DFT results

## Si₂CN₄ (Aea2), Pd_C center
DD-RSH-CAM results
remark: this charge state isn't settled
nearest-neighbour distance dNN of Pd (neighbour: N), charge -1: 1.82 angstrom
Pd off-site displacement, q = -1: 0.65 angstrom
nearest-neighbour distance dNN of Pd (neighbour: N), charge -2: 1.81 angstrom
Pd off-site displacement, q = -2: 0.63 angstrom
nearest-neighbour distance dNN of Pd (neighbour: N), charge -3: 2.04 angstrom
Pd off-site displacement, q = -3: 0.86 angstrom